Computed values

Compound & Method & Remark & Height of the F atom above the sheet's outer atomic plane (charge 0) [Å] & Bader charge of the F atom (charge 0) [e] & Net spin moment (charge -1) [μB] & Distance from the F atom to its nearest neighbour, Se (charge -1) [Å] & Height of the F atom above the sheet's outer atomic plane (charge -1) [Å] & Bader charge of the F atom (charge -1) [e] \\
\hline
fluorine adatom defect on an unsupported 2H-WSe$_{2}$ monolayer with 2% in-plane biaxial tensile strain & HSE06 hybrid DFT & such sites, shapes and spins missed their lab check & 1.75 & -0.60 & 0.0 & 2.52 & 1.67 & -0.80 \\